crystal, space group, system, functional, G_H [GPa], modulus of elasticity (Hill average) [GPa], Poisson's ratio ν_H in the Hill approximation, longitudinal wave velocity of the polycrystalline aggregate [km s⁻¹], S-wave velocity of the polycrystalline material [km s⁻¹], Debye characteristic temperature from elastic data [K]
CdHgZn2Se2Te2, Pm, 1/1 superlattice, PET-OMat-S (machine-learned potential), 17.90, 47.00, 0.313, 3.322, 1.734, 186.2